Simulation summary

Compound & Space group & Case & observed & Method & Remark & Result \\
\hline
silicon-III & - & Ru_Si center, 1 out of 64 & undoped Si (BC8, Ia-3): band gap = 0.03 eV (direct) & HISS & doubtful: the k-mesh, or the interpolation on it, may be too coarse & calculated widest gap near the Fermi level 0.456 eV; calculated gap between filled and empty levels 0.456 eV \\
In₅Al₂Sb₇ & Imm2, #44 & - & - & HSE & - & calculated widest gap near the Fermi level 0.743 eV; calculated gap between filled and empty levels 0.743 eV \\
Tl2MnSnTe4 & I-42m & neutral Mn vacancy, 32-atom cell & - & r2SCAN+rVV10 & not the ground state; doubtful: the moment doesn't fit the electron count, so bands are partly filled on this k-mesh & calculated widest gap near the Fermi level 0.508 eV; calculated gap between filled and empty levels 0.000 eV \\
SrLaPSe & R3m, #160 & neutral Se_P center, 28-atom supercell & - & mBJ & - & calculated widest gap near the Fermi level 1.676 eV; calculated gap between filled and empty levels 0.000 eV \\
SbTeCl & P3m1, #156 & neutral V_Cl center, 27-atom supercell & - & rVV10 & - & calculated widest gap near the Fermi level 0.239 eV; calculated gap between filled and empty levels 0.000 eV \\
KAgCl₃ & C2/c, #15 & Na_K center, 1 out of 6 & - & r²SCAN & - & calculated widest gap near the Fermi level 3.119 eV; calculated gap between filled and empty levels 0.000 eV \\
FrRb3Se2 & P-4m2 & neutral Rb vacancy (site 3 of 3), 24-atom cell & - & HSE12 & - & calculated widest gap near the Fermi level 2.232 eV; calculated gap between filled and empty levels 0.058 eV; net spin moment of the cell 1 μB; largest spin moment on one atom 0.210 μB \\
ZnIn₆GeN₈ & Pm, #6 & neutral V_In center (site 6 of 6), 32-atom supercell & - & PBE0 & - & calculated widest gap near the Fermi level 1.759 eV; calculated gap between filled and empty levels 1.759 eV; net spin moment of the cell 3 μB; largest spin moment on one atom 0.684 μB \\
HfV2WO10 & P4 & Si substituting for V, 1 in 4 & - & HSE & - & calculated widest gap near the Fermi level 2.020 eV; calculated gap between filled and empty levels 0.116 eV; net spin moment of the cell 1 μB; largest spin moment on one atom 0.396 μB \\
BaMgAsH & P4/nmm, #129 & neutral Hᵢ center, 32-atom supercell & - & HSE & doubtful & calculated widest gap near the Fermi level 0.792 eV \\
Ba3TiSn2O9 & P-3m1 & Ga substituting for Sn, 1 in 4 & - & HSE & - & calculated widest gap near the Fermi level 4.293 eV; calculated gap between filled and empty levels 0.000 eV \\
calcium sulfate (CaSO₄) & I4₁/a, #88 & Ag_Ca center, 1 out of 8 & - & HSE & - & calculated widest gap near the Fermi level 5.627 eV; calculated gap between filled and empty levels 0.465 eV; net spin moment of the cell 1 μB; largest spin moment on one atom 0.483 μB \\